{"compound": "near-interface H interstitial in GeO2/Ge(110)", "system": "on the a-GeO2 side, 4.8 Å from interface 2, bonds to O: 1 at charge +1, 1 at charge -1", "method": "r2SCAN", "remark": "one site in one model; the H stays a proton, with its electrons on the stack's own atoms; its depth differs with its charge; the same calculation in HSE06 missed its lab check", "effective correlation energy U for defect charge q = 0 [eV]": -0.83}
{"compound": "N on Si's site near the interface of pseudomorphic Si0.75Ge0.25 on Si(001)", "system": "2.4 Å into the Si from interface 1, at a site bonded to 4 Si", "method": "HSE06", "remark": "one site in one model; this method missed its lab check", "effective correlation energy U for defect charge q = 0 [eV]": 0.49}
{"compound": "Si vacancy near the 4H-SiC/nitrided SiO2 interface, polar faces", "system": "0.6 Å into the 4H-SiC from interface 1, the Si face, (0001), of 4H-SiC against nitrided SiO2, at a site bonded to 3 C + 1 N", "method": "HSE06", "remark": "one site in one model; the defect moves or rebonds away from this site; a broken-symmetry spin state; this method missed its lab check", "effective correlation energy U for defect charge q = 0 [eV]": 0.45, "effective correlation energy U for defect charge q = -1 [eV]": -0.23}
{"compound": "near-interface N_O in an a-SiO2/a-InGaZnO4 stack", "system": "at a depth of 3.0 Å in amorphous InGaZnO4 from interface 1, with 1 Ga, 1 In and 2 Zn nearest neighbors", "method": "TASK", "remark": "one site in one model; includes a wider rearrangement of the stack; not converged with the cell's size; its depth differs with its charge; the same calculation in HSE06 missed its lab check", "effective correlation energy U for defect charge q = +1 [eV]": 0.83, "effective correlation energy U for defect charge q = 0 [eV]": -0.32}
{"compound": "Al vacancy near the interface of pseudomorphic Al0.25Ga0.75N on GaN(0001)", "system": "6.1 Å from interface 2 into the Al0.25Ga0.75N facing the N-polar (000-1) face of GaN, bonded to 4 N", "method": "HISS", "remark": "one site in one model; the defect moves or rebonds away from this site; a broken-symmetry spin state; the same calculation in HSE06 missed its lab check", "effective correlation energy U for defect charge q = +2 [eV]": -1.24, "effective correlation energy U for defect charge q = +1 [eV]": 1.06}
{"compound": "single oxygen vacancy near the interface between (100)-oriented orthorhombic HfO2 and the amorphous SiO2 beneath it", "system": "4.6 Å from interface 2 in a-SiO2, coordinated by 2 Si", "method": "TASK", "remark": "one site in one model; not converged with the cell's size; the same calculation in HSE06 missed its lab check", "effective correlation energy U for defect charge q = +1 [eV]": -3.63}
{"compound": "a Ga vacancy near the interface of pseudomorphic Al0.5Ga0.5N on GaN(0001)", "system": "4.2 Å into the GaN from interface 2, the N face, (000-1), of GaN against Al0.5Ga0.5N, at a site bonded to 4 N", "method": "HSE06", "remark": "one site in one model; the defect moves or rebonds away from this site; a broken-symmetry spin state; this method missed its lab check", "effective correlation energy U for defect charge q = +2 [eV]": -0.01, "effective correlation energy U for defect charge q = +1 [eV]": -0.23}
{"compound": "N on O's site near the interface of amorphous HfO2 on amorphous In3GaZn2O8", "system": "0.5 Å into the amorphous HfO2 from interface 1, at a site bonded to 2 Hf + 1 In + 1 Zn", "method": "TASK", "remark": "one site in one model; includes a wider rearrangement of the stack; the same calculation in HSE06 missed its lab check", "effective correlation energy U for defect charge q = 0 [eV]": -0.29}
{"compound": "Si interstitial near the SiO2/Si3N4 interface", "system": "position 6.6 Å into a-Si3N4 from interface 2, 4 N nearest neighbours at charge +4, 1 H + 2 N + 1 Si nearest neighbours at charge -2", "method": "r2SCAN", "remark": "one site in one model; includes a wider rearrangement of the stack; the defect moves or rebonds away from this site; not converged with the cell's size; its depth differs with its charge; the same calculation in HSE06 missed its lab check", "effective correlation energy U for defect charge q = -1 [eV]": -0.37}
{"compound": "Si on Hf's site near the interface of orthorhombic Hf0.5Zr0.5O2(100) on amorphous SiO2", "system": "6.3 Å into the orthorhombic Hf0.5Zr0.5O2 from interface 1, at a site bonded to 7 O", "method": "r2SCAN", "remark": "one site in one model; involves a charge at which the stack's own anions bond to each other; the same calculation in HSE06 missed its lab check", "effective correlation energy U for defect charge q = +1 [eV]": -0.06}
{"compound": "interstitial O atom in the vicinity of the a-HfO2/a-InGa3Zn2O8 interface", "system": "interface 2, 0.1 Å into a-HfO2, charge +2: bonded to 1 In + 2 O, charge -2: bonded to 2 Ga + 1 In + 1 Zn", "method": "r2SCAN", "remark": "one site in one model; the defect moves or rebonds away from this site; the same calculation in HSE06 missed its lab check", "effective correlation energy U for defect charge q = -1 [eV]": -0.96}
{"compound": "H_i near a-SiO2 on β-Ga2O3(-201)", "system": "site in a-SiO2 at 1.6 Å from interface no. 2, bound to 1 O in the +1 state and to 1 Ga in the -1 state", "method": "HSE06", "remark": "one site in one model; the H stays a proton, with its electrons on the stack's own atoms; not converged with the cell's size; its depth differs with its charge; this method missed its lab check", "effective correlation energy U for defect charge q = 0 [eV]": -3.81}
{"compound": "an As vacancy near the interface of HfO2 on Ga-terminated GaAs(001)", "system": "1.8 Å into the GaAs from interface 1, the upper cation-terminated (001) face of GaAs against HfO2, at a site bonded to 4 Ga", "method": "HSE06", "remark": "one site in one model; the defect moves or rebonds away from this site; includes a wider rearrangement of the stack; not converged with the cell's size; this method missed its lab check", "effective correlation energy U for defect charge q = -2 [eV]": -1.17, "effective correlation energy U for defect charge q = -3 [eV]": 1.72}
{"compound": "interstitial Ga near the interface of amorphous HfO2 on amorphous InGaZn4O7", "system": "0.1 Å into the amorphous HfO2 from interface 2, bonded to 5 O at charge +3, bonded to 5 O at charge +1", "method": "TASK", "remark": "one site in one model; the same calculation in HSE06 missed its lab check", "effective correlation energy U for defect charge q = +2 [eV]": -2.17}
{"compound": "near-interface Al_Ga in an a-Al2O3/a-InGaZnO4 stack", "system": "0.3 Å from interface 2 in a-InGaZnO4, coordinated by 5 O", "method": "HISS", "remark": "one site in one model; involves a charge at which the stack's own anions bond to each other; not converged with the cell's size; the same calculation in HSE06 missed its lab check", "effective correlation energy U for defect charge q = +1 [eV]": -0.54}
{"compound": "interstitial In atom in the vicinity of the a-Al2O3/a-InGaZn4O7 interface", "system": "located 1.6 Å inside the amorphous InGaZn4O7 layer from interface 2, coordinated by 5 O at charge +3 and by 4 O + 1 Zn at charge +1", "method": "HSE06", "remark": "one site in one model; includes a wider rearrangement of the stack; the defect moves or rebonds away from this site; not converged with the cell's size; its depth differs with its charge; this method missed its lab check", "effective correlation energy U for defect charge q = +2 [eV]": -0.65}